Calculated properties

Q: What does DFT (r2SCAN) give for LiO3Ta [R3c] (isostructural with LiNbO3, stretched biaxially to equal strains in the (0001) plane, thickness free to change) (remark: the structure may change to another form before the highest stress; past the first instability in r2SCAN)?
A: The distance between the Li-O neighbours that the load stretches most (at 14.5% biaxial strain) is 3.057 Å, the distance between the Li-O neighbours that the load stretches most (at 15% biaxial strain) is 3.064 Å, the distance between the Li-O neighbours that the load stretches most (at 16% biaxial strain) is 3.083 Å, the distance between the Li-O neighbours that the load stretches most (at 18% biaxial strain) is 3.121 Å, the distance between the Li-O neighbours that the load stretches most (at 20% biaxial strain) is 3.156 Å and the distance between the Li-O neighbours that the load stretches most (at 22% biaxial strain) is 3.193 Å.

Task: estimate the DFT (r2SCAN) result for LiNbO3 [R3c] (isostructural with LiNbO3, stretched biaxially to equal strains in the (11-20) plane, thickness free to change).
Answer: distance between the Li-O neighbours that the load stretches most (at 0% biaxial strain) 2.049 Å, distance between the Li-O neighbours that the load stretches most (at 0.8% biaxial strain) 2.071 Å, distance between the Li-O neighbours that the load stretches most (at 2% biaxial strain) 2.104 Å, distance between the Li-O neighbours that the load stretches most (at 4% biaxial strain) 2.198 Å and distance between the Li-O neighbours that the load stretches most (at 6% biaxial strain) 2.359 Å